At the r²SCAN with HSE06 band edges level, Ga on Be's site in wurtzite BeTe (space group P63mc) shows a PL band width W(300 K) for hole capture by the 0 state of 0.27 eV.